formula, space group, functional, remark, relative energy E_rel (reference: Pmn21 ordering) [meV atom⁻¹]
monoclinic hafnium zirconium silicide (HfZrSi2), "P21/m, monoclinic", PET-OMAD-S (machine-learned potential), -, 1.902
orthorhombic W2S3Se, "Pmm2, orthorhombic", HSE, doubtful: it includes the strain energy of another functional's geometry, 1.243
GeSiO4, P2/m, PBE+D3(BJ), doubtful: it includes the strain energy of another functional's geometry, -4.067
monoclinic manganese iron phosphide (MnFeP2), "Cc, monoclinic", r²SCAN, doubtful: it includes the strain energy of another functional's geometry, -38.51